Calculated properties

| Crystal | Symmetry | Case | Theory | Shear modulus (at small strain) [GPa] |
|---|---|---|---|---|
| antimony telluride (Sb2Te3) | R-3m, no. 166 | tetradymite structure, in shear on (0001) along [2-1-10], other stresses relaxed | r2SCAN+rVV10 | 16.3 |